Calculated properties

LAK gives LuZn2 (space group Imma) (r2SCAN structure, axes a < b < c) a product of bulk resistivity and electron mean free path for current along a, with constant mean free path of 12.0 ×10⁻¹⁶ Ω m², a ρλ along the b axis at constant λ of 13.6 ×10⁻¹⁶ Ω m², a c-axis ρ₀λ figure of merit in the constant-mean-free-path approximation of 17.9 ×10⁻¹⁶ Ω m² and a ρ0λ from the directionally averaged conductivity in the constant-mean-free-path approximation of 14.1 ×10⁻¹⁶ Ω m².
LAK gives beta-Ni3Sb (space group Fm-3m) (r2SCAN structure) (remark: the lattice has imaginary phonons at 295 K in one or more functionals) a ρ₀ × λ, isotropic constant electron mean free path of 6.79 ×10⁻¹⁶ Ω m².
LAK predicts that YIrGe2 (space group Immm) (r²SCAN geometry, a < b < c setting) has a product of bulk resistivity and electron mean free path for current along a, with constant mean free path of 13.4 ×10⁻¹⁶ Ω m², a ρλ along the b axis at constant λ of 51.1 ×10⁻¹⁶ Ω m², a c-axis ρ₀λ figure of merit in the constant-mean-free-path approximation of 45.0 ×10⁻¹⁶ Ω m² and a ρ0λ from the directionally averaged conductivity in the constant-mean-free-path approximation of 25.8 ×10⁻¹⁶ Ω m².
LAK gives Lu3Ru2Ge3 (space group Cmcm) (r²SCAN geometry, a < b < c setting) a product of bulk resistivity and electron mean free path for current along a, with constant mean free path of 20.3 ×10⁻¹⁶ Ω m², a ρλ along the b axis at constant λ of 41.8 ×10⁻¹⁶ Ω m², a c-axis ρ₀λ figure of merit in the constant-mean-free-path approximation of 59.4 ×10⁻¹⁶ Ω m² and a ρ0λ from the directionally averaged conductivity in the constant-mean-free-path approximation of 33.3 ×10⁻¹⁶ Ω m².
GGA-PBEsol predicts that Lu3Cu4Ge4 (space group Immm) (r²SCAN geometry, a < b < c setting) has a product of bulk resistivity and electron mean free path for current along a, with constant mean free path of 20.3 ×10⁻¹⁶ Ω m², a ρλ along the b axis at constant λ of 30.5 ×10⁻¹⁶ Ω m², a c-axis ρ₀λ figure of merit in the constant-mean-free-path approximation of 42.0 ×10⁻¹⁶ Ω m² and a ρ0λ from the directionally averaged conductivity in the constant-mean-free-path approximation of 28.3 ×10⁻¹⁶ Ω m².
HSE06 predicts that Zr9Pt11 (space group I4/m) (r²SCAN geometry) has a product of bulk resistivity and electron mean free path for current along a, with constant mean free path of 28.7 ×10⁻¹⁶ Ω m², a c-axis ρ₀λ figure of merit in the constant-mean-free-path approximation of 23.2 ×10⁻¹⁶ Ω m² and a ρ0λ from the directionally averaged conductivity in the constant-mean-free-path approximation of 26.6 ×10⁻¹⁶ Ω m².
LAK predicts that Mg2Ir5B2As (space group P4/mbm) (r2SCAN structure) has a product of bulk resistivity and electron mean free path for current along a, with constant mean free path of 30.5 ×10⁻¹⁶ Ω m², a c-axis ρ₀λ figure of merit in the constant-mean-free-path approximation of 9.31 ×10⁻¹⁶ Ω m² and a ρ0λ from the directionally averaged conductivity in the constant-mean-free-path approximation of 17.3 ×10⁻¹⁶ Ω m².
LAK predicts that half-Heusler MgNiBi (space group F-43m) (r²SCAN geometry) has a ρ₀ × λ, isotropic constant electron mean free path of 11.2 ×10⁻¹⁶ Ω m².
r²SCAN predicts that Pt3Ga7 (space group Im-3m) (r2SCAN structure) has a ρ₀ × λ, isotropic constant electron mean free path of 17.5 ×10⁻¹⁶ Ω m².
LAK predicts that B2 nickel monoaluminide (r²SCAN geometry) has a ρ₀ × λ, isotropic constant electron mean free path of 7.30 ×10⁻¹⁶ Ω m².
GGA-PBEsol predicts that Ti3O (space group P-31c) (r²SCAN geometry) has a product of bulk resistivity and electron mean free path for current along a, with constant mean free path of 50.7 ×10⁻¹⁶ Ω m², a c-axis ρ₀λ figure of merit in the constant-mean-free-path approximation of 19.3 ×10⁻¹⁶ Ω m² and a ρ0λ from the directionally averaged conductivity in the constant-mean-free-path approximation of 32.9 ×10⁻¹⁶ Ω m².
GGA-PBEsol gives Lu3Ru (space group Pnma) (r2SCAN-relaxed structure, c < a < b) a product of bulk resistivity and electron mean free path for current along a, with constant mean free path of 46.9 ×10⁻¹⁶ Ω m², a ρλ along the b axis at constant λ of 29.1 ×10⁻¹⁶ Ω m², a c-axis ρ₀λ figure of merit in the constant-mean-free-path approximation of 37.4 ×10⁻¹⁶ Ω m² and a ρ0λ from the directionally averaged conductivity in the constant-mean-free-path approximation of 36.4 ×10⁻¹⁶ Ω m².
HSE06 predicts that nickelphosphide (trinickel phosphide) (r²SCAN geometry) has a product of bulk resistivity and electron mean free path for current along a, with constant mean free path of 22.1 ×10⁻¹⁶ Ω m², a c-axis ρ₀λ figure of merit in the constant-mean-free-path approximation of 10.7 ×10⁻¹⁶ Ω m² and a ρ0λ from the directionally averaged conductivity in the constant-mean-free-path approximation of 16.3 ×10⁻¹⁶ Ω m².
r²SCAN+SOC predicts that Hf5Si3 (space group P63/mcm) (r²SCAN geometry) has a product of bulk resistivity and electron mean free path for current along a, with constant mean free path of 31.1 ×10⁻¹⁶ Ω m², a c-axis ρ₀λ figure of merit in the constant-mean-free-path approximation of 16.8 ×10⁻¹⁶ Ω m² and a ρ0λ from the directionally averaged conductivity in the constant-mean-free-path approximation of 24.2 ×10⁻¹⁶ Ω m².
r²SCAN predicts that Sr2Pd3P3 (space group Immm) (r²SCAN geometry, a < b < c setting) has a product of bulk resistivity and electron mean free path for current along a, with constant mean free path of 20.9 ×10⁻¹⁶ Ω m², a ρλ along the b axis at constant λ of 22.6 ×10⁻¹⁶ Ω m², a c-axis ρ₀λ figure of merit in the constant-mean-free-path approximation of 60.3 ×10⁻¹⁶ Ω m² and a ρ0λ from the directionally averaged conductivity in the constant-mean-free-path approximation of 27.6 ×10⁻¹⁶ Ω m².
HSE06 predicts that CaPd2Ge2 (space group I4/mmm) (r2SCAN structure) has a product of bulk resistivity and electron mean free path for current along a, with constant mean free path of 11.2 ×10⁻¹⁶ Ω m², a c-axis ρ₀λ figure of merit in the constant-mean-free-path approximation of 11.2 ×10⁻¹⁶ Ω m² and a ρ0λ from the directionally averaged conductivity in the constant-mean-free-path approximation of 11.2 ×10⁻¹⁶ Ω m².